Ni substituting for Co in CoWP2 in P63/mmc (1 in 8) was studied in r²SCAN, where its lattice constant a equals 3.294 Å, its lattice constant c equals 11.16 Å, its mean distance from the doped site to its 6 nearest neighbours equals 2.282 Å and its change in volume per atom equals 0.294 %. Within r²SCAN, hexagonal Sc₃ZnO in P6₃/m is found to have a density of states within about 0.4 eV of the Fermi level of 0.776 states/eV per atom. Within HSE, the (1 1 0) surface plane of cubic CaTiF₆ in Fm3̄m (11.6 Å film) is found to have a surface energy of 0.53 J/m². monoclinic MnFe₄PtNi₂ in Cm was studied in GGA-PBEsol, where its lowest optical phonon at the zone centre (negative if imaginary) equals 42.60 cm⁻¹. Within r²SCAN+D3(BJ)-ATM, the (100) surface of Nb2WTiO8 in Cmmm (3.4 Å film) (remark: doubtful) is found to have a density of states within about 0.2 eV of the Fermi level of 0.506 states/eV per atom. GaAlSTe2 in Cc was studied in B3LYP, where its computed band gap equals 3.09 eV. Within BEEF-vdW, substitutional Ta on the Fe site (Ta_{Fe}) in tetragonal FeGa₃ in P4₂/mnm (1 in 8) (remark: doubtful: it includes the strain energy of another functional's geometry) is found to have a substitution energy of 1.75 eV. The (1 1 0) surface plane of tetragonal BaGeP₂ in I4̄2d (5.1 Å film) was studied in HISS, where its computed smallest direct gap equals 2.388 eV. rhombohedral RhSb₃S₈ in R3̄m was studied in r²SCAN+D3(BJ), where its density of states within about 0.4 eV of the Fermi level equals 0.409 states/eV per atom. Within GGA-PBEsol, hexagonal GdNiAl in P6̄2m is found to have a volume of 17.8 Å³ per atom. Within HISS, the (1 0 1) surface plane of tetragonal Sc₃PdGa₂ in P4/mmm (9.4 Å film) is found to have a work function of 3.64 eV. Within PBEsol+DMFT, the (0 0 1) surface plane of tetragonal Ni₈Te in I4/mmm (7.2 Å film) is found to have a computed band gap of 0.00 eV. A neutral Ni-on-Al antisite (Ni_{Al}) (site 4 of 4) in monoclinic Rh₂Ni₅Al₇ in P2/m (28-atom cell) was studied in HSE, where its density of states within about 0.4 eV of the Fermi level equals 0.333 states/eV per atom. Within HSE, the (1 1 0) surface plane of tetragonal Co₃Pt₅ in P4/mmm (3.8 Å film) is found to have a computed band gap of 0.00 eV. Within GGA-PBEsol, substitutional Ge on the P site (Ge_{P}) in rhombohedral Sr₂CaP₂O₈ in R3̄m (1 in 8) is found to have a computed widest gap near the Fermi level of 5.319 eV and a computed gap between filled and empty levels of 0.000 eV. The (1 1 0) surface plane of tetragonal ordered Cs₀.₂Rb₀.₈Br in I4/mmm (6.9 Å film) was studied in r²SCAN, where its surface energy equals 0.11 J/m². NbW4Mo in C2/m was studied in GGA-PBEsol, where its lowest optical phonon at the zone centre (negative if imaginary) equals 153.0 cm⁻¹. Substitutional Al on the Si site (Al_{Si}) in tetragonal HfSn₂SiO₈ in I4̄m2 (1 in 4) was studied in r²SCAN-L, where its net spin moment of the cell equals 1 μB and its largest spin moment on one atom equals 0.139 μB. Within r²SCAN, the (0 1 0) surface plane of monoclinic ordered AlP₀.₈Sb₀.₂ in Cm (7.9 Å film) is found to have an ionization energy of 5.72 eV. A neutral vacant Ge site (Va_{Ge}) (4-fold site) in rhombohedral HfGe₄SiN₈ in R3m (28-atom cell, from the pure elements) was studied in PET-OMat-S (machine-learned potential), where its formation energy equals 7.71 eV. Within HSE, orthorhombic TlP₅ in Pmc2₁ is found to have a computed widest gap near the Fermi level of 1.854 eV and a computed gap between filled and empty levels of 1.854 eV. Ru substituting for Rh in KSrRhH6 in F-43m (1 in 8) was studied in r²SCAN+D3(BJ)-ATM, where its net spin moment of the cell equals 1 μB and its largest spin moment on one atom equals 0.599 μB. Within BLYP, a neutral S vacancy (next to 3 Mg and 3 Sr) in Sr2MgS3 in P-3m1 (24-atom cell) is found to have a computed widest gap near the Fermi level of 1.690 eV and a computed gap between filled and empty levels of 0.400 eV. Within HSE06+D3(BJ), Br substituting for S (site 2 of 10) in Hf2Zr2VS10 in P3m1 (1 in 30) (remark: doubtful: the moment doesn't fit the electron count, so bands are partly filled on this k-mesh) is found to have a computed gap between filled and empty levels of 0.000 eV, a net spin moment of the cell of 2.5 μB and a largest spin moment on one atom of 1.485 μB. Within optB88-vdW, triclinic Ru₃Pt₃Ag₄Cu₄ in P1̄ (remark: doubtful: it includes the strain energy of another functional's geometry) is found to have a formation energy of 0.16 eV per atom. The (101̄0) surface plane of hexagonal Cd₃SSeTe in P6₃mc (11.3 Å film) was studied in mBEEF, where its computed band gap equals 1.27 eV. Substitutional Fe on the Al site (Fe_{Al}) (site 3 of 3) in monoclinic In₃Al₃P₅Sb in Pm (1 in 6) was studied in r²SCAN (remark: doubtful: the moment doesn't fit the electron count, so bands are partly filled on this k-mesh), where its net spin moment of the cell equals 4.331 μB and its largest spin moment on one atom equals 3.448 μB. A (11-20) film of IrCu₃Al₆ (about 8 Å thick) was studied in WC, where its density of states within about 0.2 eV of the Fermi level equals 0.279 states/eV per atom. Within HSE, a neutral O interstitial (Oᵢ) in rhombohedral BaSrSe₂O₆ in R3̄ (30-atom cell) is found to have a computed widest gap near the Fermi level of 5.335 eV and a computed gap between filled and empty levels of 5.335 eV. Within r²SCAN+D3(BJ), a neutral Al-on-Zn antisite (next to 2 Al, 2 Mo and 6 Zn) in Mo2Zn9Al3 in P-3m1 (42-atom cell, from the pure elements) (remark: doubtful: it includes the strain energy of another functional's geometry) is found to have a formation energy of -0.07 eV. The (1 0 1) surface plane of tetragonal Mn₃Ni₂ in P4/mmm (10.8 Å film) was studied in AM05, where its density of states within about 0.2 eV of the Fermi level equals 0.970 states/eV per atom, its spin polarisation near the Fermi level equals -41.41 % and its largest spin moment on one atom equals 4.250 μB. tetragonal Fe₂PtB₂ in P4/mbm was studied in r²SCAN, where its volume equals 10.0 Å³ per atom.